Compound; System; Functional; Remark; Result
gas-phase dissociative electron attachment e⁻ + nBuNH2 → CH3CH2CH2CH2NH + H⁻; parent molecule: butylamine; B2GP-PLYP-D3(BJ)//ωB97X-D3(BJ); not checked against measurements; thermochemical threshold at 0 K 3.61 eV
4H-SiC(0001) with a monolayer of H (one on each outermost Si atom); etch step (*C)3SiF + HF(g) → (*C)2SiF2 + *CH (HF breaking the Si-C back bond), cell area 0.98 nm²; r²SCAN+rVV10; on the hexagonally stacked one of this polytype's two terraces; change in the slab's outward dipole per simulation cell from the unreacted surface to the products before desorption -0.03 e Å
InGaZnO4 in the amorphous phase; "O atom (bonded to 2 Ga and 2 Zn; to 1 Ga and 2 Zn without the defect; 2.93 Å from the defect) at an O vacancy (charge +2; the missing O was bonded to 2 Ga and 1 Zn; nearest metals Zn at 1.8 Å, Ga at 2.2 Å, Ga at 2.3 Å, Zn at 2.9 Å and Zn at 3.4 Å)"; LAK on r²SCAN geometries; "such values missed their lab check; a learned potential made the glass"; ¹⁷O quadrupolar coupling constant C_Q -2.59 MHz
clean (111) surface of copper; "surface Cu atom (bonded to 9 Cu, and to Cl and Si of the adsorbate; 0.1 Å above the adsorbate-free surface's top heavy atom) beside reacted SiMe2Cl2 (split into C2H6ClSi (on Cu) and Cl (on Cu)), areal coverage of 1.14 per square nanometer"; RPBE ΔSCF on r²SCAN+rVV10 geometries; "its lab check passed, but had no case like this; other products may be lower"; "copper 2p3/2 electron binding energy below the Fermi level after calibration against a single experimental peak 932.66 eV; Cu 2p3/2 BE shift from the substrate signal -0.15 eV"